Relaxed structures from a DFT study of one impact of a neutral 5 eV F atom on bare amorphous InGaZnO4; incident along the normal, aimed at a point 0.1 Å from the highest In atom, on a line that passes 1.69 Å from O at the top and 0.10 Å from In 1.2 Å below the top

They can include metastable forms, forms that only their symmetry keeps from distorting, and reference structures, such as a clean host or a free molecule. Many lattices were held, and may come from another functional. Learned potentials proposed many of the starting structures, and made any amorphous part.

A slab after an impact (24 Ga, 12 H, 24 In, 102 O and 24 Zn atoms), relaxed in r2SCAN with the first 40 atoms held:
186
Lattice="-10.5111 10.7511 0 -11.1469 -10.7511 0 0 0 25.4" pbc="T T F"
H -11.991 -3.848 2
H -15.499 1.301 2.038
H -4.67 1.301 2.038
H -11.673 6.903 2
H -9.315 -2.311 2.737
O -14.952 1.677 2.732
O -4.123 1.677 2.732
H -8.998 8.44 2.737
O -11.886 -3.925 2.95
O -13.108 -1.143 3.05
O -2.279 -1.143 3.05
O -11.568 6.826 2.95
H -15.204 -5.466 3.134
H -14.886 5.285 3.134
O -19.463 -2.1 3.381
O -8.634 -2.1 3.381
H -18.679 -0.605 3.561
H -7.85 -0.605 3.561
Zn -7.43 -3.63 3.902
Zn -7.112 7.121 3.902
O -15.553 -5.804 3.963
O -8.546 -5.073 4.016
Zn -15.572 3.032 4.03
Zn -4.743 3.032 4.03
O -15.235 4.947 3.963
O -8.228 5.678 4.016
Zn -10.381 -4.617 4.088
Ga -12.483 -2.461 4.071
In -13.96 0.346 4.124
In -3.131 0.346 4.124
Zn -10.063 6.134 4.088
Ga -12.165 8.29 4.071
O -18.088 -0.099 4.162
O -7.259 -0.099 4.162
O -16.59 -3.034 4.442
O -5.761 -3.034 4.442
H -12.424 -5.707 5.396
O -11.475 -5.479 5.447
H -12.106 5.044 5.396
O -11.157 5.272 5.447
O -10.885 -2.831 5.061
O -17.192 2.696 5.068
O -6.342 2.697 5.092
O -10.567 7.922 5.062
O -9.445 -7.556 5.25
Zn -9.446 -1.607 5.229
Ga -17.15 -1.427 5.177
Ga -6.313 -1.424 5.171
O -9.104 3.195 5.243
Zn -9.132 9.153 5.229
O -14.407 2.042 5.276
O -3.564 2.051 5.277
O -15.63 -0.448 5.404
O -4.798 -0.44 5.415
In -19.048 1.404 5.372
In -8.201 1.404 5.377
O -13.561 -3.13 5.475
O -13.243 7.627 5.474
In -7.772 -6.29 5.583
In -7.444 4.466 5.583
In -15.253 -4.447 5.664
In -14.937 6.304 5.663
O -12.752 -0.363 5.81
O -1.925 -0.351 5.822
O -9.846 0.153 5.845
O -20.696 0.158 5.85
O -18.548 -2.121 6.251
O -7.708 -2.116 6.25
O -6.163 -5.307 6.613
In -16.042 1.43 6.605
In -5.19 1.442 6.632
O -5.84 5.443 6.616
Zn -13.903 -7.738 6.738
O -13.877 -5.773 6.668
Ga -11.452 0.619 6.666
Ga -0.629 0.607 6.717
O -11.754 2.434 6.681
Zn -13.582 3.008 6.735
O -13.554 4.984 6.66
O -12.082 -8.324 6.841
In -14.309 -1.408 6.822
In -3.482 -1.409 6.83
In -10.574 -6.896 6.914
In -11.761 -3.65 6.856
In -10.251 3.85 6.897
In -11.442 7.095 6.85
O -18.01 0.977 7.115
O -7.159 0.974 7.12
O -8.949 -5.603 7.227
O -8.629 5.149 7.224
Zn -17.615 -3.608 7.381
Zn -6.788 -3.608 7.384
O -15.694 -3.004 7.433
O -4.863 -3.011 7.44
O -15.201 2.818 7.948
O -10.537 -2.331 7.979
Zn -19.576 -1.794 7.977
Zn -8.731 -1.769 7.969
O -15.129 0.062 8.033
O -4.232 0.098 8.045
O -4.354 2.827 7.998
O -10.237 8.402 8.006
O -11.546 -5.23 8.216
O -13.152 -2.446 8.242
O -11.215 5.519 8.218
O -12.848 8.272 8.239
Zn -15.991 4.55 8.354
Zn -5.166 4.56 8.36
O -9.655 -8.262 8.473
Ga -13.288 -5.757 8.488
O -11.646 0.32 8.534
O -9.321 2.502 8.468
Ga -12.955 4.993 8.472
O -0.82 0.289 8.584
Ga -18.754 1.265 8.806
Ga -7.905 1.276 8.806
O -7.952 -3.459 8.917
O -7.622 7.286 8.92
Ga -11.742 -1.477 9.075
Ga -11.459 9.24 9.101
O -14.838 -5.097 9.24
Ga -4.041 -3.266 9.194
Ga -14.888 -3.237 9.192
O -14.502 5.629 9.244
In -8.818 -5.389 9.279
O -19.12 -0.502 9.295
O -8.286 -0.485 9.303
O -12.619 3.401 9.341
In -8.497 5.36 9.275
O -12.939 -7.284 9.463
In -11.329 -8.688 9.699
O -6.914 -6.183 9.674
In -15.277 1.168 9.697
In -4.429 1.174 9.733
In -10.977 2.05 9.689
O -6.597 4.558 9.684
O -17.318 1.678 9.901
O -6.472 1.682 9.908
O -5.392 -2.381 10.292
O -16.214 -2.332 10.298
Zn -18.113 -2.305 10.373
Zn -7.285 -2.313 10.372
O -13.657 -2.953 10.642
O -13.328 7.812 10.651
O -9.978 -6.069 10.886
O -11.297 -1.155 10.882
O -15.119 2.897 10.925
Ga -16.981 3.26 10.901
Ga -6.148 3.259 10.924
O -9.653 4.712 10.898
O -11.003 9.553 10.907
Zn -20.13 -0.375 11
O -4.3 2.855 11.043
O -9.819 -9.279 11.088
Zn -9.223 -0.336 11.062
O -9.464 1.498 11.093
Ga -13.372 3.39 11.077
Ga -13.704 -7.372 11.189
O -3.707 -0.154 11.297
O -14.514 -0.112 11.279
O -12.59 -8.835 11.489
Zn -12.641 0.121 11.456
Zn -1.836 0.088 11.487
O -12.252 1.954 11.459
Ga -14.958 -1.866 11.608
Ga -4.166 -1.907 11.62
O -19.49 -2.041 11.694
O -8.643 -2.026 11.706
Zn -10.343 -2.7 11.865
O -12.801 4.94 11.918
Zn -10.028 8.022 11.914
O -13.153 -5.83 12.067
Ga -13.422 -3.949 12.207
Ga -13.106 6.796 12.202
In -9.215 -7.707 12.305
Ga -11.231 -5.712 12.293
In -8.901 3.079 12.32
Ga -10.916 5.058 12.298
O -11.547 -3.891 12.534
O -17.763 3.236 12.499
O -6.942 3.246 12.516
O -11.25 6.867 12.652
O -3.837 -2.953 13.09
O -14.584 -2.859 13.103
O -10.609 -6.88 13.492
O -10.31 3.884 13.498
